Calculated properties

Formula, Symmetry, Theory, E_form [eV per atom], experimental value
ordered K0.5Na0.5Bi, No. 123, r2SCAN+rVV10, -0.41, -
Nb3PTe3, No. 176, r2SCAN meta-GGA, -0.71, -
LaMg2In, Fm-3m, r2SCAN meta-GGA, -0.27, -
β-Zn2P2O7, No. 12, HSE06 hybrid DFT, -2.10, "Zn2P2O7 (C2/c): formation enthalpy -600 kcal/mol (single crystal, 298.15 K)"
SrSn2As2, No. 166, rev-vdW-DF2, -0.60, -
RbSbO3, No. 227, r2SCAN meta-GGA, -1.69, -
Mo2BTeSe4, No. 164, r2SCAN+D4, -0.50, -
Li8Y, No. 139, r2SCAN meta-GGA, 0.08, -